First-principles data

La4InSnN (#63) by DFT-r2SCAN -> elastic constant (C44) 18.6 GPa, elastic constant (C55) 38.8 GPa, elastic constant (C66) 21.4 GPa
Cu3Sn(PO4)4 (#6) by DFT-r2SCAN -> elastic constant (C46) 6.3 GPa
Ca2MgIn (#63) by DFT-r2SCAN -> elastic constant (C11) 76.0 GPa, elastic constant (C12) 13.2 GPa, elastic constant (C13) 7.6 GPa, elastic constant (C22) 72.7 GPa, elastic constant (C23) 22.5 GPa, elastic constant (C33) 62.9 GPa
TaCo2B4 (#71) by DFT-r2SCAN -> elastic constant (C11) 598 GPa, elastic constant (C12) 177 GPa, elastic constant (C13) 160 GPa, elastic constant (C22) 543 GPa, elastic constant (C23) 172 GPa, elastic constant (C33) 669 GPa
ZrIr (Pnma) by DFT-r2SCAN -> elastic constant (C44) 65.4 GPa, elastic constant (C55) 62.8 GPa, elastic constant (C66) 84.4 GPa
Y3Ag2Al9 (#71) by DFT-r2SCAN -> elastic constant (C11) 157 GPa, elastic constant (C12) 57.1 GPa, elastic constant (C13) 45.8 GPa, elastic constant (C22) 143 GPa, elastic constant (C23) 58.2 GPa, elastic constant (C33) 156 GPa
Sr2IrAl (R3m) by r²SCAN+rVV10 -> elastic constant (C11) 72.5 GPa, elastic constant (C12) 44.2 GPa, elastic constant (C13) 11.5 GPa, elastic constant (C33) 35.0 GPa, elastic constant (C44) 4.7 GPa, elastic constant (C14) 1.9 GPa
CuInHfSe3 (#11) by DFT-r2SCAN -> elastic constant (C11) 40.4 GPa, elastic constant (C12) 16.7 GPa, elastic constant (C13) 32.3 GPa, elastic constant (C22) 96.7 GPa, elastic constant (C23) 24.8 GPa, elastic constant (C33) 70.6 GPa